First-principles data

| Formula | Symmetry | Case | Theory | Remark | Result | experimental value |
|---|---|---|---|---|---|---|
| K₂PdC₂ (potassium palladium carbide) | P-3m1 | +2.4% [0001] uniaxial strain, lateral dimensions fixed | PBE | - | lowest optical phonon at the zone centre (negative if imaginary) 52.71 cm⁻¹ | - |
| intermetallic ScY₂Zn₈In | Pmm2 | - | PET-MAD-S 1.6 (machine-learned potential) | - | lowest optical phonon at the zone centre (negative if imaginary) 10.93 cm⁻¹ | - |
| MgCd₂CoO₄ (magnesium cadmium cobalt oxide) | R3m | - | CHGNet 0.3.0 (machine-learned potential) | not the ground state | lowest optical phonon at the zone centre (negative if imaginary) 37.68 cm⁻¹ | - |
| NaGaTe₂ (sodium gallium telluride) | I4/mcm | - | PBEsol | - | lowest optical phonon at the zone centre (negative if imaginary) 60.59 cm⁻¹ | - |
| Zn4SeTe3 | R3m | - | PET-OMAD-S (machine-learned potential) | - | lowest optical phonon at the zone centre (negative if imaginary) 34.20 cm⁻¹ | - |
| GaIn2AsSb2 | Imm2 | - | PET-OMat-S (machine-learned potential) | - | lowest optical phonon at the zone centre (negative if imaginary) 41.83 cm⁻¹ | - |
| intermetallic Au₃Cd | Pm-3m | at a pressure of 12 GPa | PBE | - | lowest optical phonon at the zone centre (negative if imaginary) 86.34 cm⁻¹ | - |
| AgAl3 | P4/mmm | - | PET-OMAD-S (machine-learned potential) | - | lowest optical phonon at the zone centre (negative if imaginary) 79.46 cm⁻¹ | - |
| WPCl | - | isolated sheet | PBE | - | lowest optical phonon at the zone centre (negative if imaginary) 207.3 cm⁻¹ | - |
| intermetallic Mg₂Sn | Fm-3m | lattice parameters set to Mg₂Pb values | PET-OMat-S (machine-learned potential) | - | lowest optical phonon at the zone centre (negative if imaginary) 160.1 cm⁻¹ | - |
| LiBiO3 | P21/c | on the lattice of LiNbO3 | PET-MAD-S 1.6 (machine-learned potential) | - | lowest optical phonon at the zone centre (negative if imaginary) 55.54 cm⁻¹ | - |
| HfTa2Nb2N5 | I4mm | - | PBEsol | - | lowest optical phonon at the zone centre (negative if imaginary) 53.63 cm⁻¹ | - |
| SrCrO₄ (strontium chromium oxide) | I4₁/amd | lattice parameters set to CaCrO₄ values | PBEsol | - | lowest optical phonon at the zone centre (negative if imaginary) -99.76 cm⁻¹; mean electronic relative permittivity 3.728; long-wavelength refractive index (mean over directions) 1.931; birefringence (extraordinary less ordinary index) 0.121 | unstrained SrCrO4 (P21/c): refractive index = 2.01 |
| ZrNCl | - | isolated sheet, ε_yy = +1.5%, other strain components zero, y in-plane and ⊥ shortest lattice vector | PBEsol | - | lowest optical phonon at the zone centre (negative if imaginary) 121.8 cm⁻¹ | - |
| ordered Rb₀.₅Na₁.₅O | P6/mmm | - | PBE | - | lowest optical phonon at the zone centre (negative if imaginary) -65.48 cm⁻¹ | - |
| Ba2ScTaO6 | P4/mmm | - | PBEsol | - | lowest optical phonon at the zone centre (negative if imaginary) -49.00 cm⁻¹ | - |